Calculated properties

Formula; Symmetry; Case; Theory; Remark; Result
RuV3O8; Cmmm, No. 65; -1% axial strain in the [001] direction; PET-OMat-S (machine-learned potential); doubtful: it relaxed to a cell whose proportions differ from the given one's by over 8%; "E(ε) − E(0) 0.689 meV atom⁻¹; axial stress under uniaxial loading (tensile positive) -2.169 GPa"
Li2TaNbO6; R3, No. 146; +1.5% axial strain in the [1-100] direction; PET-OMAD-S+D3(BJ) (machine-learned potential); -; "E(ε) − E(0) 1.376 meV atom⁻¹; axial stress under uniaxial loading (tensile positive) 2.774 GPa"
WMoN2; Cc, No. 9; (001) in-plane biaxial strain of -3%; r2SCAN; doubtful; E(ε) − E(0) 32.25 meV atom⁻¹
SrSnO3; P4/mbm, No. 127; (001) plane strained biaxially by +1.6%, remaining dimensions unchanged; MACE-MPA-0 (machine-learned potential); -; "E(ε) − E(0) 6.503 meV atom⁻¹; mean biaxial stress (tension positive) 4.562 GPa"